DFT results

| formula | space group | theory | result |
|---|---|---|---|
| CuLuS₂ | #62 | r²SCAN | electron band mass 0.70 m_0 |
| SrRa | #221 | r²SCAN | net spin moment 0.0 Bohr magnetons per atom |